| Formula | Space group | Method | Result |
|---|---|---|---|
| YSiB3O8 | P212121 | DFT-LDA | density ρ 3.85 g/cm^3 |
| RbNb(PO4)2 | R-3 | r2SCAN meta-GGA | density ρ 3.28 g/cm^3; signed distance to the hull of all other phases (positive above) 6 meV per atom; atomisation energy per atom 5.66 eV atom⁻¹ |
| Li3CrF4 | P4/mmm | r2SCAN+U | density ρ 2.66 g/cm^3; signed distance to the hull of all other phases (positive above) 333 meV per atom; total DOS at the Fermi energy 0.13 per eV per atom |
| CaLa2O3Te | C2/m | r2SCAN meta-GGA | density ρ 5.69 g/cm^3; atomisation energy per atom 6.18 eV atom⁻¹ |
| Si7AsH7 | Pm | r2SCAN+rVV10 | density ρ 1.84 g/cm^3; signed distance to the hull of all other phases (positive above) 50 meV per atom; atomisation energy per atom 3.51 eV atom⁻¹ |
| NbTeSe | C2/m | vdW-DF3-opt2 | density ρ 6.97 g/cm^3; total DOS at the Fermi energy 0.678 per eV per atom |
| CsRb2Ag3Sb2 | R3m | r2SCAN+rVV10 | density ρ 5.28 g/cm^3; atomisation energy per atom 2.58 eV atom⁻¹ |
| NaIn2S3 | P-3m1 | r2SCAN+rVV10 | density ρ 4.60 g/cm^3; signed distance to the hull of all other phases (positive above) 52 meV per atom; atomisation energy per atom 3.54 eV atom⁻¹; total DOS at the Fermi energy 0.19 per eV per atom |
| CuAsP | P21/c | r2SCAN meta-GGA | density ρ 5.27 g/cm^3; atomisation energy per atom 3.46 eV atom⁻¹ |
| RbPdH3 | I4/mcm | r2SCAN meta-GGA | density ρ 4.52 g/cm^3; signed distance to the hull of all other phases (positive above) 102 meV per atom; atomisation energy per atom 2.54 eV atom⁻¹ |
| Mg3Hg2In | Pmma | r2SCAN meta-GGA | density ρ 7.68 g/cm^3; signed distance to the hull of all other phases (positive above) 7 meV per atom; atomisation energy per atom 1.60 eV atom⁻¹; total DOS at the Fermi energy 0.29 per eV per atom |
| CaAs | Fm-3m | r2SCAN meta-GGA | density ρ 3.53 g/cm^3; atomisation energy per atom 3.39 eV atom⁻¹; total DOS at the Fermi energy 1.449 per eV per atom |